Computed values

Task: estimate the DFT-PBEsol result for CsKSiF$_6$ [F-43m, no. 216].
Answer: E$_{form}$ -3.19 eV per atom

Q: What does MACE-MPA-0 (machine-learned potential) give for Tl$_2$Cu$_2$GeTe$_4$ [Fmm2, no. 42]?
A: The E$_{form}$ is -0.18 eV per atom.

Task: estimate the DFT-HSE06 result for the lanthanum aluminum silicide LaAlSi$_2$ [P-3m1, no. 164] (remark: doubtful: it includes the strain energy of another functional's geometry).
Answer: E$_{form}$ -0.57 eV per atom

Q: What does WC give for RuNi$_4$Al$_5$ intermetallic [C2/m, no. 12] (remark: doubtful: it includes the strain energy of another functional's geometry)?
A: The E$_{form}$ is -0.67 eV per atom.